Task: estimate the r2SCAN result for monoclinic Mg2FeRuAs2 (C2/m).
Answer: C44 36.2 GPa, C55 40.7 GPa, C66 46.7 GPa, C15 0.5 GPa, C25 -4.7 GPa and C35 -0.1 GPa

Task: estimate the r2SCAN+U result for orthorhombic Ni2GaO2(BO3) (Pbam).
Answer: C11 369 GPa, C12 145 GPa, C13 116 GPa, C22 369 GPa, C23 115 GPa and C33 303 GPa

Q: What does r2SCAN+rVV10 give for orthorhombic Ba5RhBi2 (Pbam)?
A: The C11 is 35.4 GPa, the C12 is 16.6 GPa, the C13 is 23.0 GPa, the C22 is 51.0 GPa, the C23 is 21.1 GPa and the C33 is 56.4 GPa.

Task: estimate the r2SCAN result for Ta2NiP (Amm2).
Answer: C11 398 GPa, C12 200 GPa, C13 171 GPa, C22 323 GPa, C23 191 GPa and C33 381 GPa

Task: estimate the r2SCAN result for tetragonal Sc5InGa2 (I4/mcm).
Answer: C11 144 GPa, C12 34.4 GPa, C13 52.3 GPa, C33 95.0 GPa, C44 61.7 GPa and C66 56.2 GPa

Q: What does r2SCAN give for tetragonal W4Mn (I4/m)?
A: The C11 is 402 GPa, the C12 is 164 GPa, the C13 is 182 GPa, the C33 is 395 GPa, the C44 is 118 GPa and the C66 is 106 GPa.

Q: What does r2SCAN+rVV10 give for monoclinic MnC6N2H4Br2 (P21)?
A: The C46 is -5.5 GPa.

Task: estimate the r2SCAN+U result for ScZrV2O6 (P1).
Answer: C11 302 GPa, C12 150 GPa, C13 132 GPa, C22 293 GPa, C23 134 GPa and C33 252 GPa

Q: What does r2SCAN give for cubic HfRuZn4 (F-43m)?
A: The C11 is 306 GPa, the C12 is 88.5 GPa and the C44 is 90.4 GPa.

Task: estimate the r2SCAN+rVV10 result for orthorhombic BaLa2Te4 (Cmcm).
Answer: C11 71.0 GPa, C12 29.9 GPa, C13 24.9 GPa, C22 53.2 GPa, C23 32.6 GPa and C33 54.7 GPa

Task: estimate the r2SCAN result for FePSe (P21/c).
Answer: C46 -21.9 GPa

Q: What does r2SCAN give for cubic TaMn4Ga (F-43m)?
A: The C11 is 226 GPa, the C12 is 86.0 GPa and the C44 is 90.0 GPa.

Q: What does r2SCAN give for trigonal ZrSn2O6 (P-31m)?
A: The C11 is 357 GPa, the C12 is 162 GPa, the C13 is 147 GPa, the C33 is 239 GPa, the C44 is 133 GPa and the C15 is 11.4 GPa.

Task: estimate the r2SCAN result for orthorhombic Ca2LaIn3 (Cmmm).
Answer: C11 87.4 GPa, C12 6.7 GPa, C13 33.6 GPa, C22 84.1 GPa, C23 35.1 GPa and C33 58.7 GPa

Task: estimate the r2SCAN+rVV10 result for Ca5Sb3F (I4/mcm).
Answer: C11 80.3 GPa, C12 21.6 GPa, C13 29.4 GPa, C33 74.4 GPa, C44 30.3 GPa and C66 38.6 GPa

Task: estimate the r2SCAN result for hexagonal Y3NiPd2In3 (P-62m).
Answer: C11 128 GPa, C12 74.3 GPa, C13 86.8 GPa, C33 101 GPa and C44 48.8 GPa

Q: What does r2SCAN give for RbLiHfF6 (P-31c)?
A: The C11 is 49.9 GPa, the C12 is 22.4 GPa, the C13 is 17.2 GPa, the C33 is 36.1 GPa, the C44 is 13.5 GPa and the C15 is 6.3 GPa.

Q: What does r2SCAN give for tetragonal Zn2MnWN4 (I-42m)?
A: The C11 is 209 GPa, the C12 is 122 GPa, the C13 is 128 GPa, the C33 is 207 GPa, the C44 is 77.7 GPa and the C66 is 79.0 GPa.

Q: What does r2SCAN give for rhombohedral Sc4CuAg2Al (R-3m)?
A: The C11 is 147 GPa, the C12 is 70.5 GPa, the C13 is 49.4 GPa, the C33 is 166 GPa, the C44 is 33.8 GPa and the C14 is -15.8 GPa.

Q: What does r2SCAN give for tetragonal Ca2Cu4Ga3Ge (P-4m2)?
A: The C11 is 135 GPa, the C12 is 29.6 GPa, the C13 is 68.4 GPa, the C33 is 123 GPa and the C66 is 26.2 GPa.

Q: What does r2SCAN give for monoclinic Rb2Sb2OF10 (P21/c)?
A: The C11 is 31.9 GPa, the C12 is 3.8 GPa, the C13 is 8.4 GPa, the C22 is 28.9 GPa, the C23 is 9.4 GPa and the C33 is 39.6 GPa.

Q: What does r2SCAN give for hexagonal Y3Zr (P-6m2)?
A: The C11 is 97.5 GPa, the C12 is 32.6 GPa, the C13 is 23.4 GPa, the C33 is 95.1 GPa and the C44 is 29.1 GPa.

Q: What does r2SCAN+U give for orthorhombic Sr2FeGe2O7 (P21212)?
A: The C11 is 103 GPa, the C12 is 72.2 GPa, the C13 is 55.7 GPa, the C22 is 129 GPa, the C23 is 51.2 GPa and the C33 is 131 GPa.

Q: What does r2SCAN give for monoclinic LaMoO4F (P21/c)?
A: The C46 is 3.4 GPa.